DFT results

Crystal	Space group	Theory	Result
VRu2Ir	Amm2	r²SCAN	saturation magnetisation μ_0M_s 0.063 T; spin polarization at EF 2 %
SrTeSe2	Pm	r²SCAN+rVV10	elastic shear modulus 18.6 GPa; Young's modulus (Y) 47.0 GPa; Poisson's ratio ν 0.27; density 5.10 g/cm^3; inverse volume compressibility 32.0 GPa; universal anisotropic index 1.3